ZB indium monophosphide, antimony on the phosphorus site | DD-RSH-CAM | nearest-neighbour Sb–In distance, charge state 0 2.73 Å | off-centre displacement of the Sb atom at charge 0 0.01 Å